Simulation summary

ordered Cd0.75Zn0.25Te0.5Se0.5 in Amm2 by AM05 → cell volume per atom 29.6 Å3/atom